First-principles data

rev-vdW-DF2 gives 1T'-TaTe2 (space group C2/m) a magnetic moment per atom of 0.00 μB per atom.

hybrid DFT (HSE06) predicts that Fe1 Mn4 O24 Sb4 Sr7 (space group P1) has a density ρ of 5.91 g/cm³ and a formation energy ΔE_cp relative to the most competing phases of 51 meV per atom.

DFT (r2SCAN) predicts that CrB-type VB (space group Cmcm) has a density ρ of 5.72 g/cm³, a cohesive energy of 6.35 eV/atom and a density of states at the Fermi level of 0.284 per eV per atom. In the lab, VB (Cmcm) shows a density of 5.62 g/cm³ (X-ray density).

DFT (r2SCAN) gives interstitial Se in Sc2O3 (space group R-3c) (remark: with the framework broken) a binding energy for single-Se insertion of -5.74 eV.